DFT results

Within MS2, tetragonal LuRu2Ga2B (space group P4/mmm) is found to have an enthalpy of formation of -0.53 eV per atom.
Within PET-MAD-S 1.6 (machine-learned potential), tetragonal BaCdGaGe2 (space group I-4m2) (remark: doubtful: it relaxed to a cell whose proportions differ from the given one's by over 8%) is found to have an enthalpy of formation of -0.39 eV per atom.
Within DFT (r2SCAN), RbCsPtC2 (space group P3m1) is found to have an enthalpy of formation of -0.21 eV per atom.
Within DFT (r2SCAN), Ge3N2 (space group R-3m) is found to have an enthalpy of formation of 0.59 eV per atom.
cubic YHfPtPd (space group F-43m) was studied in DFT (r2SCAN), where its enthalpy of formation equals -0.91 eV per atom.
Within PET-OMAD-S (machine-learned potential), tetragonal CdCu (space group P4/mmm) is found to have an enthalpy of formation of 0.04 eV per atom.
tetragonal MgAuZn2 (space group P4/mmm) was studied in LDA+SOC, where its enthalpy of formation equals -0.27 eV per atom.
CaSn2S3 (space group P-3m1) was studied in PET-MAD-S 1.6 (machine-learned potential), where its enthalpy of formation equals -1.08 eV per atom.
tetragonal Co2AlSi (space group P4/mmm) was studied in hybrid DFT (HSE06), where its enthalpy of formation equals -0.51 eV per atom.
Within DFT (PBEsol), L12 Cu3Al is found to have an enthalpy of formation of -0.19 eV per atom. Measurements on Cu3Al (phase not stated) find a formation enthalpy of -16.8 kcal/mol (298 K).
hexagonal germanium ditelluride (space group P63mc) was studied in DFT (r2SCAN) (remark: doubtful: it includes the strain energy of another functional's geometry), where its enthalpy of formation equals 0.10 eV per atom.
theta-Al2Cu (space group I4/mcm) was studied in hybrid DFT (HSE06), where its enthalpy of formation equals -0.15 eV per atom. In experiments on Al2Cu (I4/mcm), the formation enthalpy is -9.75 kcal/mol (298 K).
Within TM, Mg6Pd2Zn (space group P-3m1) is found to have an enthalpy of formation of -0.29 eV per atom.
Within DFT-LDA, orthorhombic HfNb2AlC4 (space group Pmmm) (remark: doubtful: it includes the strain energy of another functional's geometry) is found to have an enthalpy of formation of -0.45 eV per atom.
trigonal GeAs4STe6 (space group P-3m1) was studied in r2SCAN+rVV10, where its enthalpy of formation equals -0.02 eV per atom.
Within TM, trigonal SrMgCu2As2 (space group P-3m1) (remark: doubtful: it includes the strain energy of another functional's geometry) is found to have an enthalpy of formation of -0.59 eV per atom.
Within DFT (PBEsol), tetragonal LiBSiS4 (space group I-4) is found to have an enthalpy of formation of -0.78 eV per atom.
Within DFT (PBEsol), LiK2BiCl6 (space group R3) is found to have an enthalpy of formation of -1.61 eV per atom.
Within rMS-RPBEl, AgAl3As2Se2 (space group P-4m2) is found to have an enthalpy of formation of -0.53 eV per atom.
Within r2SCAN+rVV10, trigonal HfTa3Ga2N2 (space group P3m1) (remark: doubtful: it includes the strain energy of another functional's geometry) is found to have an enthalpy of formation of -0.86 eV per atom.
hexagonal BaMgAu (space group P-6m2) was studied in PET-OMAD-S (machine-learned potential), where its enthalpy of formation equals -0.45 eV per atom.
Pd3Al (space group P63/mmc) was studied in MS0, where its enthalpy of formation equals -0.69 eV per atom.
Within PET-OMAD-S (machine-learned potential), La3In2Ga (space group P-3m1) is found to have an enthalpy of formation of -0.54 eV per atom.
Within PET-MAD-S 1.6 (machine-learned potential), tetragonal barium tritelluride (space group P-421m) is found to have an enthalpy of formation of -1.07 eV per atom.